Computed values

L10 NiCu by PBEsol (remark: without LO-TO splitting) → highest zone-center phonon 294 cm-1